Calculated properties

At the r2SCAN meta-GGA level, a Zn atom (bonded to 4 O at 1.86 to 2.12 Å) in amorphous InGaZnO4 (cooled at 3 K/ps) (defect-free, quenched sample 1) (remark: such values missed their lab check; a learned potential made the glass) shows a quadrupole coupling C_Q of ⁶⁷Zn of 33.0 MHz and a field-gradient asymmetry η of 0.77.